DFT results

At the r²SCAN-D4//ωB97X-D3(BJ) level, gaseous IrF3Cl (name: chlorotrifluoroiridium) (remark: not checked against measurements; a ground state's spin is unsure) shows an adiabatic ionisation energy of 11.36 eV.